First-principles data

Crystal & System & Theory & Remark & Result \\
\hline
gaseous MoO2Cl(NH2) & name: amidochlorodioxomolybdenum & CCSD(T)//ωB97X-D3(BJ) & not checked against measurements; a structure keeps a stray imaginary mode & adiabatic electron affinity (AEA) 1.81 eV; vertical photodetachment energy of the anion 2.62 eV \\
gaseous ZrCp(NH2) & name: amido(cyclopentadienyl)zirconium & CCSD(T)//ωB97X-D3(BJ) & not checked against measurements; a ground state's spin is unsure; spin-contaminated & adiabatic electron affinity (AEA) 0.50 eV; vertical photodetachment energy of the anion 0.49 eV \\
gaseous C8H23O4Si4 (SMILES [CH2][Si]1(C)O[Si](C)(C)O[Si](C)(C)O[Si](C)(C)O1) & - & ωB97M-V//ωB97X-D3(BJ) & not checked against measurements & adiabatic electron affinity (AEA) 1.44 eV \\
gaseous ZnMe(SMe) & name: (methanethiolato)(methyl)zinc & B2GP-PLYP-D3(BJ)//ωB97X-D3(BJ) & not checked against measurements; the ion is at best metastable & adiabatic electron affinity (AEA) -0.04 eV; vertical photodetachment energy of the anion 0.90 eV \\
gaseous i-C3F7CN & name: heptafluoroisobutyronitrile & B2GP-PLYP-D3(BJ)//ωB97X-D3(BJ) & not checked against measurements & EA (adiabatic, highly elongated anion geometry) 1.25 eV; vertical electron detachment energy of the strongly stretched anion 3.76 eV \\
gaseous Rh(O)H & name: hydridooxorhodium & CCSD(T)//ωB97X-D3(BJ) & not checked against measurements; a ground state's spin is unsure & adiabatic electron affinity (AEA) 1.88 eV; vertical photodetachment energy of the anion 1.94 eV \\
gaseous BHEt & name: ethylhydridoboron & ωB97M-V//ωB97X-D3(BJ) & not checked against measurements; a ground state's spin is unsure & adiabatic electron affinity (AEA) 0.19 eV; vertical photodetachment energy of the anion 0.44 eV \\
gaseous OsCp & name: (cyclopentadienyl)osmium & CCSD(T)//ωB97X-D3(BJ) & not checked against measurements; a structure keeps a stray imaginary mode; a ground state's spin is unsure & adiabatic electron affinity (AEA) 0.74 eV \\
gaseous CH2CH2SH & - & ωB97M-V//ωB97X-D3(BJ) & not checked against measurements & adiabatic electron affinity (AEA) with the anion as a loose complex of fragments 2.05 eV \\
gaseous Cu(acac) & name: (acetylacetonato)copper & PBE0-D3(BJ)//ωB97X-D3(BJ) & not checked against measurements & adiabatic electron affinity (AEA) 0.41 eV; vertical photodetachment energy of the anion 0.87 eV \\
gaseous HSO2 & name: hydridodioxosulfur & r2SCAN-D4//ωB97X-D3(BJ) & this method's mean absolute error is over its lab check's limit & adiabatic electron affinity (AEA) 2.31 eV \\
gaseous Rh(acac)(cod) & name: (acetylacetonato)(1,5-cyclooctadiene)rhodium & r2SCAN-D4//ωB97X-D3(BJ) & not checked against measurements; the ion is at best metastable & adiabatic electron affinity (AEA) -0.01 eV; vertical photodetachment energy of the anion 0.75 eV \\
gaseous C6H5Br & name: bromobenzene & CCSD(T)//ωB97X-D3(BJ) & not checked against measurements & adiabatic electron affinity (AEA) 0.06 eV \\
gaseous HfCp2F2 & name: bis(cyclopentadienyl)difluorohafnium & ωB97M-V//ωB97X-D3(BJ) & not checked against measurements; more diffuse functions might bind the anion more; the ion is at best metastable; a dipole-bound anion wouldn't show in this basis & adiabatic electron affinity (AEA) -0.27 eV \\
gaseous C2H4Cl3Si2 (SMILES Cl[Si]1C[Si](Cl)(Cl)C1) & - & ωB97M-V//ωB97X-D3(BJ) & not checked against measurements & adiabatic electron affinity (AEA) 2.46 eV \\
gaseous Mg(CF3) & name: (trifluoromethyl)magnesium & ωB97M-V//ωB97X-D3(BJ) & not checked against measurements & adiabatic electron affinity (AEA) 1.61 eV \\
gaseous VS & name: vanadium monosulfide & r2SCAN-D4//ωB97X-D3(BJ) & not checked against measurements; a ground state's spin is unsure & adiabatic electron affinity (AEA) 1.11 eV; vertical photodetachment energy of the anion 1.13 eV \\
gaseous YCl(OMe) & name: chloro(methoxo)yttrium & ωB97M-V//ωB97X-D3(BJ) & not checked against measurements & adiabatic electron affinity (AEA) 1.12 eV \\
gaseous Ru(MeCp)H & name: hydrido(methylcyclopentadienyl)ruthenium & ωB97M-V//ωB97X-D3(BJ) & not checked against measurements; a ground state's spin is unsure & adiabatic electron affinity (AEA) 0.52 eV; vertical photodetachment energy of the anion 0.71 eV \\
gaseous tBuCl & name: tert-butyl chloride & PBE0-D3(BJ)//ωB97X-D3(BJ) & not checked against measurements & adiabatic electron affinity (AEA) with the anion as a loose complex of fragments 0.37 eV; vertical detachment energy of the anion (weakly bound fragments) 3.07 eV \\
gaseous CH2SiH3 & name: silylmethyl radical & ωB97M-V//ωB97X-D3(BJ) & - & adiabatic electron affinity (AEA) 1.02 eV \\
gaseous i-C3F7OCH3 & name: heptafluoroisopropyl methyl ether & PBE0-D3(BJ)//ωB97X-D3(BJ) & not checked against measurements & adiabatic electron affinity (AEA) with the anion as a loose complex of fragments 0.69 eV; vertical detachment energy of the anion (weakly bound fragments) 4.71 eV \\
gaseous CF3CF2CH3 & name: 1,1,1,2,2-pentafluoropropane & B2GP-PLYP-D3(BJ)//ωB97X-D3(BJ) & not checked against measurements; the ion is at best metastable & EA (adiabatic, highly elongated anion geometry) -0.87 eV; vertical electron detachment energy of the strongly stretched anion 2.36 eV \\
gaseous RhCp(C2H4)2 & name: (cyclopentadienyl)bis(ethylene)rhodium & PBE0-D3(BJ)//ωB97X-D3(BJ) & not checked against measurements; the ion is at best metastable & adiabatic electron affinity (AEA) -0.12 eV; vertical photodetachment energy of the anion 0.53 eV \\
gaseous AsH(NHtBu) & name: (tert-butylamido)hydridoarsenic & ωB97M-V//ωB97X-D3(BJ) & not checked against measurements & adiabatic electron affinity (AEA) 0.88 eV \\
gaseous CuCp(CNMe) & name: (cyclopentadienyl)(methyl isocyanide)copper & B2GP-PLYP-D3(BJ)//ωB97X-D3(BJ) & not checked against measurements; the ion is at best metastable; a dipole-bound anion wouldn't show in this basis & adiabatic electron affinity (AEA) -0.18 eV \\
gaseous Al2Me6 & name: trimethylaluminium dimer & ωB97M-V//ωB97X-D3(BJ) & not checked against measurements & adiabatic electron affinity including structural rearrangement of the anion 0.13 eV \\
gaseous SiHClBrI & name: bromochloroiodosilane & PBE0-D3(BJ)//ωB97X-D3(BJ) & not checked against measurements & adiabatic electron affinity (AEA) 1.20 eV; vertical photodetachment energy of the anion 2.71 eV \\
gaseous SeOF2 & name: difluorooxoselenium & B2GP-PLYP-D3(BJ)//ωB97X-D3(BJ) & - & adiabatic electron affinity (AEA) 1.99 eV \\
gaseous C5Me5 & name: pentamethylcyclopentadienyl radical & r2SCAN-D4//ωB97X-D3(BJ) & this method's mean absolute error is over its lab check's limit & adiabatic electron affinity (AEA) 1.16 eV \\
gaseous MnBr(CO) & name: bromo(carbonyl)manganese & r2SCAN-D4//ωB97X-D3(BJ) & not checked against measurements; the ion may have a lower form & adiabatic electron affinity (AEA) 1.53 eV; vertical photodetachment energy of the anion 1.76 eV \\
gaseous Zr(OMe)4(OH2) & name: aquatetramethoxozirconium & B2GP-PLYP-D3(BJ)//ωB97X-D3(BJ) & not checked against measurements; the ion is at best metastable & adiabatic electron affinity (AEA) with the anion as a loose complex of fragments -0.43 eV; vertical detachment energy of the anion (weakly bound fragments) 1.37 eV \\